{"compound": "elemental silicon", "system": "Mn_Si center, charge -1, spin 2, about Cs symmetry, nucleus: Mn with 4 Si at 2.43 to 2.47 Å, part of the defect and with the most spin", "method": "DD-PBE0 on HSE06 geometries", "remark": "may be spin-contaminated", "Voronoi spin population of the atom [electrons]": 4.014}